Simulation summary

| Formula | Case | Functional | Remark | Energy difference ΔE with respect to the AbA BaB stacking order [meV per unit cell] | Interlayer distance between facing atomic planes [Å] |
|---|---|---|---|---|---|
| bilayer of H-MoSeTe (Se-Mo-Te from the bottom) on H-MoSeTe (Te-Mo-Se from the bottom) in AbA AcA stacking | site order: bottom to top, uppercase = anion | optB86b-vdW | not checked against measurements; sensitive to the choice of valence shells | 80.54 | 3.730 |